| Compound | Space group | System | Theory | Remark | Result |
|---|---|---|---|---|---|
| TiS2 | P-3m1 | +3% biaxial strain in the (0001) plane, other dimensions held | PBE+D3(BJ) | doubtful | density of states N(E) averaged over approximately EF ± 0.2 eV 0.137 states/eV per atom |
| CuAgEu₂As₂ | P6̄m2 | fixed Eu₂AgCuP₂ cell | PBE | doubtful | density of states N(E) averaged over approximately EF ± 0.2 eV 0.154 states/eV per atom; spin polarization P close to the Fermi level 77.73 % |
| ZnPbTe₂ | R3̄m | - | AM05 | - | density of states N(E) averaged over approximately EF ± 0.2 eV 0.151 states/eV per atom; Fermi velocity averaged over the Fermi surface 5.785 10⁵ m/s |
| Ni₆CoMn | R3̄m | - | LDA | - | density of states N(E) averaged over approximately EF ± 0.2 eV 1.464 states/eV per atom; spin polarization P close to the Fermi level -27.40 %; maximum site-projected spin moment 2.846 μB |
| AlIn₂NAs₂ | P3m1 | - | PBEsol | - | density of states N(E) averaged over approximately EF ± 0.2 eV 0.107 states/eV per atom |
| Ta2W3N5 | P-6m2 | - | PBE | - | density of states N(E) averaged over approximately EF ± 0.2 eV 0.354 states/eV per atom |
| Cu₃Co₃FeNb | P4̄m2 | under uniaxial strain of -1.2% in the [001] direction | PBEsol | - | density of states N(E) averaged over approximately EF ± 0.2 eV 0.596 states/eV per atom; spin polarization P close to the Fermi level -66.49 %; maximum site-projected spin moment 2.811 μB; total energy per atom referenced to zero strain 0.873 meV per atom; uniaxial stress σ (positive in tension) -1.870 GPa |
| CuSe | P4₂/mmc | - | AM05 | - | density of states N(E) averaged over approximately EF ± 0.2 eV 0.337 states/eV per atom; Fermi velocity averaged over the Fermi surface 7.652 10⁵ m/s |
| Al₃Ni₂Co₂ | R3̄m | biaxially strained by +1.2% in the (0001) plane | PBE | - | density of states N(E) averaged over approximately EF ± 0.2 eV 1.101 states/eV per atom; spin polarization P close to the Fermi level -45.17 %; maximum site-projected spin moment 1.173 μB |
| Ga₂CuPt | P4/mmm | - | PBEsol | - | density of states N(E) averaged over approximately EF ± 0.2 eV 0.307 states/eV per atom; Fermi velocity averaged over the Fermi surface 7.935 10⁵ m/s |
| W₂GeSi₃ | Amm2 | biaxially strained by -1.5% in the (100) plane | r2SCAN | - | density of states N(E) averaged over approximately EF ± 0.2 eV 0.075 states/eV per atom |
| Pd₃YGe | P4mm | +3% biaxial (001) strain at constant perpendicular cell length | PBE | - | density of states N(E) averaged over approximately EF ± 0.2 eV 0.596 states/eV per atom; total energy per atom referenced to zero strain 18.61 meV per atom; half-trace of the in-plane stress tensor (compression negative) 5.051 GPa |